{"compound": "bare Cu(111)", "system": "reaction [C6H5N]H* + Ru(EtCp)(NC4H4) → [C6H5N]Ru(NC4H4)* + EtCpH (Ru(EtCp)(NC4H4) = (ethylcyclopentadienyl)(pyrrolyl)ruthenium) at a full inhibitor layer of aniline (bound by aniline → C6H6N* + ½ H2; 5.4 per nm²), less one molecule per cell,, 1.48 nm² cell", "method": "optB88-vdW//r²SCAN+rVV10", "remark": "not checked against measurements; a lower path may exist; from a constrained structure, not a true saddle", "transition-state energy (relative to the separated reactants) [eV]": 5.45, "activation barrier (from the adsorbed state) [eV]": 6.23}
{"compound": "amorphous HfO2 with 6.7 OH per nm²", "system": "reaction O-H* + ZrCl4 → O-ZrCl3* + HCl at a full inhibitor layer of aniline (bound by aniline + OH* → C6H6N* + H2O; 4.2 per nm²), 1.19 nm² cell", "method": "optB88-vdW//r²SCAN+rVV10", "remark": "not checked against measurements; one patch of a glass that a learned potential made", "transition-state energy (relative to the separated reactants) [eV]": 0.57, "activation barrier (from the adsorbed state) [eV]": 1.26, "shift of the transition-state energy by the inhibitor (inhibited less uninhibited surface, each at its best site) [eV]": 2.05, "reaction energy (from the separated reactants to the adsorbed products) [eV]": -0.66, "reaction energy (from the separated reactants to the separated products) [eV]": -0.36}
{"compound": "clean Ru(0001)", "system": "reaction Hf(NMe2)4 → Hf(NMe2)3* + NMe2* (Hf(NMe2)4 = tetrakis(dimethylamido)hafnium) at a full inhibitor layer of octylphosphonic acid (bound by OctPO3H2 → PC8H18O3* + ½ H2; 5.7 per nm²), 1.57 nm² cell", "method": "rev-vdW-DF2//r²SCAN+rVV10", "remark": "not checked against measurements; a structure isn't fully relaxed; a surface atom is drawn up, over an unknown barrier; from a constrained structure, not a true saddle", "transition-state energy (relative to the separated reactants) [eV]": 6.90, "activation barrier (from the adsorbed state) [eV]": 7.41, "shift of the transition-state energy by the inhibitor (inhibited less uninhibited surface, each at its best site) [eV]": 9.46}
{"compound": "clean W(110)", "system": "reaction [C6H6N]* + Si(OH)(OtBu)3 → OH* + [C6H6N]Si(OtBu)3* (Si(OH)(OtBu)3 = tris(tert-butoxy)(hydroxy)silane) at a full inhibitor layer of aniline (bound by aniline → C6H6N* + ½ H2; 2.7 per nm²), 1.48 nm² cell", "method": "r²SCAN+rVV10", "remark": "not checked against measurements; an unconfirmed saddle", "transition-state energy (relative to the separated reactants) [eV]": 0.37, "activation barrier (from the adsorbed state) [eV]": 1.50}
{"compound": "bare TiN(100)", "system": "reaction [C4H7O2]* + Mo(CO)6 → [C4H7O2]Mo(CO)5* + CO at a full inhibitor layer of butanoic acid (bound by nPrCOOH → C4H7O2* + ½ H2; 5.6 per nm²), less one molecule per cell,, 1.78 nm² cell", "method": "r²SCAN+rVV10", "remark": "not checked against measurements; a higher saddle may lie on the way; an unconfirmed saddle", "transition-state energy (relative to the separated reactants) [eV]": 0.96, "activation barrier (from the adsorbed state) [eV]": 1.34}
{"compound": "amorphous SiO2 with 4.1 OH per 100 Å² of surface", "system": "reaction O-H* + Ru(EtCp)2 → O-Ru(EtCp)* + EtCpH (Ru(EtCp)2 = bis(ethylcyclopentadienyl)ruthenium) at a full inhibitor layer of benzoic acid (bound by PhCOOH + OH* → C7H5O2* + H2O; 3.4 per nm²), less one molecule per cell,, 1.45 nm² cell", "method": "ωB97M-V//r²SCAN+rVV10", "remark": "not checked against measurements; one patch of a glass that a learned potential made; the slab has a lower form", "transition-state energy (relative to the separated reactants) [eV]": 2.55, "activation barrier (from the adsorbed state) [eV]": 3.95, "reaction energy (from the separated reactants to the adsorbed products) [eV]": 1.79, "reaction energy (from the separated reactants to the separated products) [eV]": 2.38}